NaSn2 (space group Fmmm), (100) surface, 4.7 Å film
functional: PBEsol
mean distance to the nearest neighbour: 3.060 Å
distance between the film's outermost nuclei: 2.619 Å
shortest distance between two atoms: 2.882 Å

beta-O2Sb (space group C2/c, monoclinic), (001) surface plane, slab thickness = 6.5 Å
functional: PBEsol
mean distance to the nearest neighbour: 1.955 Å
distance between the film's outermost nuclei: 6.471 Å
shortest distance between two atoms: 1.931 Å

CsI (space group Fm-3m, cubic), (001) surface plane, slab thickness = 7.8 Å
functional: r2SCAN
mean distance to the nearest neighbour: 3.833 Å
distance between the film's outermost nuclei: 3.859 Å
shortest distance between two atoms: 3.833 Å

AsGaInSb (space group R3m, rhombohedral), (11-20) surface plane, slab thickness = 4.4 Å
functional: PBE
mean distance to the nearest neighbour: 2.562 Å
distance between the film's outermost nuclei: 3.187 Å
shortest distance between two atoms: 2.441 Å

AgAs2CuS2 (space group Pmn21, orthorhombic), (100) surface plane, slab thickness = 5.7 Å
functional: PBEsol
mean distance to the nearest neighbour: 2.247 Å
distance between the film's outermost nuclei: 4.287 Å
shortest distance between two atoms: 2.160 Å

GaIn5Te6, two-dimensional crystal
functional: r2SCAN
mean distance to the nearest neighbour: 2.749 Å
height between the outermost atoms: 5.442 Å
lattice constant a: 7.438 Å
mean distance from Ga to its 4 nearest neighbours: 2.677 Å
mean distance from In to its 4 nearest neighbours: 2.829 Å

zinc blende AsB, (110) surface plane, slab thickness = 11.8 Å
functional: PBEsol
mean distance to the nearest neighbour: 2.041 Å
distance between the film's outermost nuclei: 10.48 Å
shortest distance between two atoms: 2.000 Å

CoSi2 (space group P-3m1, trigonal), (11-20) surface plane, slab thickness = 5.6 Å
functional: PBE
mean distance to the nearest neighbour: 2.250 Å
distance between the film's outermost nuclei: 4.026 Å
shortest distance between two atoms: 2.211 Å

ilmenite-type MgO3Sn (space group R-3, rhombohedral), (11-20) surface plane, slab thickness = 10.7 Å
functional: PBE
mean distance to the nearest neighbour: 2.032 Å
distance between the film's outermost nuclei: 10.10 Å
shortest distance between two atoms: 1.924 Å

Al6C3S2Se (space group P31m, trigonal), (10-10) surface plane, slab thickness = 5.2 Å
functional: PBEsol
mean distance to the nearest neighbour: 2.006 Å
distance between the film's outermost nuclei: 3.834 Å
shortest distance between two atoms: 1.847 Å

HgZnS2 (space group R3m), (11-20) surface, 8.1 Å film
functional: PBE
mean distance to the nearest neighbour: 2.365 Å
distance between the film's outermost nuclei: 6.766 Å
shortest distance between two atoms: 2.291 Å

AsIn2Sb (space group P3m1, trigonal), (11-20) surface plane, slab thickness = 4.5 Å
functional: PBE
mean distance to the nearest neighbour: 2.677 Å
distance between the film's outermost nuclei: 3.115 Å
shortest distance between two atoms: 2.627 Å

CdMgS2 (space group P3m1, trigonal), (11-20) surface plane, slab thickness = 4.1 Å
functional: PBE
mean distance to the nearest neighbour: 2.407 Å
distance between the film's outermost nuclei: 2.474 Å
shortest distance between two atoms: 2.380 Å

lautite (CuAsS) (space group Pnma), (100) surface, 17.1 Å film
functional: PBE
mean distance to the nearest neighbour: 2.277 Å
distance between the film's outermost nuclei: 15.36 Å
shortest distance between two atoms: 2.222 Å

hexagonal close-packed Os, (10-10) surface plane, slab thickness = 11.9 Å
functional: PBE
mean distance to the nearest neighbour: 2.666 Å
distance between the film's outermost nuclei: 10.09 Å
shortest distance between two atoms: 2.647 Å

AsGeSe (space group Pnna, orthorhombic), two-dimensional crystal, 2 layers thick
functional: r2SCAN+D3(BJ)
mean distance to the nearest neighbour: 2.391 Å
height between the outermost atoms: 9.364 Å
mean spacing of the layers: 5.997 Å

zircon-type LuO4P (space group I41/amd, tetragonal), (110) surface plane, slab thickness = 9.6 Å
functional: PBEsol
mean distance to the nearest neighbour: 1.663 Å
distance between the film's outermost nuclei: 9.032 Å
shortest distance between two atoms: 1.539 Å

B5CLa (space group P4mm, tetragonal), (110) surface plane, slab thickness = 11.8 Å
functional: PBE
mean distance to the nearest neighbour: 1.812 Å
distance between the film's outermost nuclei: 10.61 Å
shortest distance between two atoms: 1.560 Å

Hg3S2Te (space group P3m1), (11-20) surface, 6.4 Å film
functional: LDA
mean distance to the nearest neighbour: 2.520 Å
distance between the film's outermost nuclei: 5.062 Å
shortest distance between two atoms: 2.442 Å

MoTa (space group Cmmm, orthorhombic), (100) surface plane, slab thickness = 4.9 Å
functional: PBE
mean distance to the nearest neighbour: 2.655 Å
distance between the film's outermost nuclei: 2.900 Å
shortest distance between two atoms: 2.640 Å

fcc Ag, (111) surface plane, slab thickness = 9.6 Å
functional: PBE
mean distance to the nearest neighbour: 2.917 Å
distance between the film's outermost nuclei: 7.136 Å
shortest distance between two atoms: 2.910 Å

FeB-type HfSi, (001) surface plane, slab thickness = 7.9 Å
functional: PBE
mean distance to the nearest neighbour: 2.560 Å
distance between the film's outermost nuclei: 6.841 Å
shortest distance between two atoms: 2.430 Å

Ga2CS (space group R3m), (11-20) surface, 5.3 Å film
functional: PBE
mean distance to the nearest neighbour: 2.077 Å
distance between the film's outermost nuclei: 3.902 Å
shortest distance between two atoms: 1.946 Å

AgCd, (11-20) thin film, thickness of about 8 Å, with substitution of the outermost Ag by Au
functional: PBEsol
mean distance to the nearest neighbour: 2.813 Å
height between the outermost atoms: 6.251 Å
distance from a replaced site to the nearest atom of the rest of the film: 2.797 Å